Computed values

At the r2SCAN+rVV10 level, the 197Au Mössbauer resonance in CsBeAuS2 [Cmme] shows an Au quadrupole splitting of -5.24 mm/s, an electric field gradient (EFG) V_zz at gold nuclei of -43.6 ×10²¹ V/m² and an EFG asymmetry parameter η at the Au site of 0.92.
At the r²SCAN level, the 197Au Mössbauer spectrum of EuAuAl [Pnma] shows an Au quadrupole splitting of 2.46 mm/s, an electric field gradient (EFG) V_zz at gold nuclei of 23.0 ×10²¹ V/m² and an EFG asymmetry parameter η at the Au site of 0.25.
At the r²SCAN level, the 197Au Mössbauer resonance in Au4Zn3Al [I4/mmm] shows an Au quadrupole splitting of -0.18 mm/s.
At the r²SCAN level, the 197Au Mössbauer resonance in Sr6RhAu2 [P2_1/c] shows an Au quadrupole splitting of 1.00 mm/s, an electric field gradient (EFG) V_zz at gold nuclei of 8.38 ×10²¹ V/m² and an EFG asymmetry parameter η at the Au site of 0.91.
At the r²SCAN level, the 193Ir Mössbauer resonance in Nb6Mo5Ir [Immm] shows an Ir quadrupole splitting of 0.40 mm/s, an electric field gradient (EFG) V_zz at iridium nuclei of 2.60 ×10²¹ V/m² and an EFG asymmetry parameter η at the Ir site of 0.10.
At the r²SCAN level, the 193Ir Mössbauer resonance in NiRh9Ir2 [P4/mmm] shows an Ir quadrupole splitting of -0.11 mm/s.
At the r²SCAN level, the 197Au Mössbauer resonance in NiAu6Zn12 [R-3m] shows an Au quadrupole splitting of -2.08 mm/s, an electric field gradient (EFG) V_zz at gold nuclei of -17.8 ×10²¹ V/m² and an EFG asymmetry parameter η at the Au site of 0.80.
At the r²SCAN level, the 197Au Mössbauer resonance in Ca3AuIn2 [P4/mmm] shows an Au quadrupole splitting of -0.30 mm/s, an electric field gradient (EFG) V_zz at gold nuclei of -2.81 ×10²¹ V/m² and an EFG asymmetry parameter η at the Au site of 0.00.
According to r²SCAN, the 197Au Mössbauer spectrum of AgAuAl [P-6m2] has an Au quadrupole splitting of 0.45 mm/s, an electric field gradient (EFG) V_zz at gold nuclei of 4.24 ×10²¹ V/m² and an EFG asymmetry parameter η at the Au site of 0.00.
According to r²SCAN, the 197Au Mössbauer spectrum of Pd5Au2Al [I4/mmm] has an Au quadrupole splitting of 0.24 mm/s, an electric field gradient (EFG) V_zz at gold nuclei of 2.26 ×10²¹ V/m² and an EFG asymmetry parameter η at the Au site of 0.00.
According to r²SCAN, the 197Au Mössbauer resonance in Pd3AuB [Amm2] has an Au quadrupole splitting of 0.59 mm/s, an electric field gradient (EFG) V_zz at gold nuclei of 5.28 ×10²¹ V/m² and an EFG asymmetry parameter η at the Au site of 0.60.
According to r²SCAN, the 197Au Mössbauer resonance in Y2Ni4AuGe3 [P-4m2] has an Au quadrupole splitting of 0.03 mm/s, an electric field gradient (EFG) V_zz at gold nuclei of 0.29 ×10²¹ V/m² and an EFG asymmetry parameter η at the Au site of 0.00.
At the r²SCAN level, the 193Ir Mössbauer spectrum of Y4NiIr2 [R-3m] shows an Ir quadrupole splitting of -0.26 mm/s, an electric field gradient (EFG) V_zz at iridium nuclei of -1.71 ×10²¹ V/m² and an EFG asymmetry parameter η at the Ir site of 0.00.
At the r²SCAN level, the 197Au Mössbauer resonance in Pd3AuO6 [Cmmm] shows an Au quadrupole splitting of -2.19 mm/s, an electric field gradient (EFG) V_zz at gold nuclei of -19.9 ×10²¹ V/m² and an EFG asymmetry parameter η at the Au site of 0.48.
At the r²SCAN level, the 197Au Mössbauer resonance in Ca2AuAl7 [P4mm] shows an Au quadrupole splitting of -1.72 mm/s, an electric field gradient (EFG) V_zz at gold nuclei of -16.2 ×10²¹ V/m² and an EFG asymmetry parameter η at the Au site of 0.00.
At the r²SCAN level, the 197Au Mössbauer resonance in LaAuO3 [Pbcm] shows an Au quadrupole splitting of 2.12 mm/s, an electric field gradient (EFG) V_zz at gold nuclei of 20.0 ×10²¹ V/m² and an EFG asymmetry parameter η at the Au site of 0.04.
At the r²SCAN level, the 193Ir Mössbauer resonance in Ba8IrAgAu2 [P2/m] shows an Ir quadrupole splitting of 0.25 mm/s, an electric field gradient (EFG) V_zz at iridium nuclei of 1.59 ×10²¹ V/m² and an EFG asymmetry parameter η at the Ir site of 0.51.
At the r²SCAN level, the 193Ir Mössbauer spectrum of YIrH6 [R-3m] shows an Ir quadrupole splitting of 0.09 mm/s, an electric field gradient (EFG) V_zz at iridium nuclei of 0.60 ×10²¹ V/m² and an EFG asymmetry parameter η at the Ir site of 0.00.
According to r²SCAN, the 193Ir Mössbauer resonance in SrIrPdGaSn [P4/nmm] has an Ir quadrupole splitting of -0.87 mm/s, an electric field gradient (EFG) V_zz at iridium nuclei of -5.66 ×10²¹ V/m² and an EFG asymmetry parameter η at the Ir site of 0.00.
At the r²SCAN level, the 193Ir Mössbauer resonance in IrCuAg [P4/nmm] shows an Ir quadrupole splitting of -0.43 mm/s, an electric field gradient (EFG) V_zz at iridium nuclei of -2.81 ×10²¹ V/m² and an EFG asymmetry parameter η at the Ir site of 0.00.
At the r²SCAN level, the 197Au Mössbauer resonance in Ca2RhAuN [P4/mmm] shows an Au quadrupole splitting of -0.30 mm/s, an electric field gradient (EFG) V_zz at gold nuclei of -2.82 ×10²¹ V/m² and an EFG asymmetry parameter η at the Au site of 0.00.
At the r²SCAN level, the 197Au Mössbauer resonance in AuSb2As [R-3m] shows an Au quadrupole splitting of -0.41 mm/s, an electric field gradient (EFG) V_zz at gold nuclei of -3.87 ×10²¹ V/m² and an EFG asymmetry parameter η at the Au site of 0.00.
At the r²SCAN level, the 193Ir Mössbauer resonance in CaIrTeO6 [P-31c] shows an Ir quadrupole splitting of -4.57 mm/s, an electric field gradient (EFG) V_zz at iridium nuclei of -29.5 ×10²¹ V/m² and an EFG asymmetry parameter η at the Ir site of 0.17.
At the r²SCAN level, the 193Ir Mössbauer resonance in BaIrSnGe [P4/nmm] shows an Ir quadrupole splitting of 2.08 mm/s, an electric field gradient (EFG) V_zz at iridium nuclei of 13.5 ×10²¹ V/m² and an EFG asymmetry parameter η at the Ir site of 0.00.
At the r2SCAN+rVV10 level, the 197Au Mössbauer resonance in Y8Au3Te4Se [R-3m] shows an Au quadrupole splitting of 2.14 mm/s, an electric field gradient (EFG) V_zz at gold nuclei of 18.9 ×10²¹ V/m² and an EFG asymmetry parameter η at the Au site of 0.65.
At the r2SCAN+rVV10 level, the 197Au Mössbauer resonance in La3AuTe2 [C2/m] shows an Au quadrupole splitting of -0.68 mm/s, an electric field gradient (EFG) V_zz at gold nuclei of -6.29 ×10²¹ V/m² and an EFG asymmetry parameter η at the Au site of 0.29.
At the r²SCAN level, the 197Au Mössbauer resonance in MgAu2Zn4 [R-3m] shows an Au quadrupole splitting of 1.00 mm/s, an electric field gradient (EFG) V_zz at gold nuclei of 9.47 ×10²¹ V/m² and an EFG asymmetry parameter η at the Au site of 0.00.
According to r²SCAN, the 197Au Mössbauer resonance in RbAu(IO3)4 [C2] has an Au quadrupole splitting of 1.43 mm/s, an electric field gradient (EFG) V_zz at gold nuclei of 13.4 ×10²¹ V/m² and an EFG asymmetry parameter η at the Au site of 0.18.
According to r²SCAN, the 193Ir Mössbauer resonance in Y3Mg3IrPdCu [P-6] has an Ir quadrupole splitting of 3.66 mm/s, an electric field gradient (EFG) V_zz at iridium nuclei of 23.7 ×10²¹ V/m² and an EFG asymmetry parameter η at the Ir site of 0.00.
According to r²SCAN, the 197Au Mössbauer resonance in CaAu2GaAl [I-4m2] has an Au quadrupole splitting of -0.96 mm/s, an electric field gradient (EFG) V_zz at gold nuclei of -9.01 ×10²¹ V/m² and an EFG asymmetry parameter η at the Au site of 0.21.
At the r²SCAN level, the 197Au Mössbauer resonance in La2Pd6Au [P-3m1] shows an Au quadrupole splitting of -2.20 mm/s, an electric field gradient (EFG) V_zz at gold nuclei of -20.7 ×10²¹ V/m² and an EFG asymmetry parameter η at the Au site of 0.00.
According to r²SCAN, the 193Ir Mössbauer resonance in Sr2NiIrIn4 [Amm2] has an Ir quadrupole splitting of 2.36 mm/s, an electric field gradient (EFG) V_zz at iridium nuclei of 15.3 ×10²¹ V/m² and an EFG asymmetry parameter η at the Ir site of 0.01.